LAK run on cubic ordered PbTe₀.₇₅Se₀.₂₅ (space group Pm3̄m) (remark: doubtful: the cell and its end members may not have kept one structure) finished: alloy formation enthalpy from the Fm3̄m parent compounds PbTe and PbSe = 24.99 meV/atom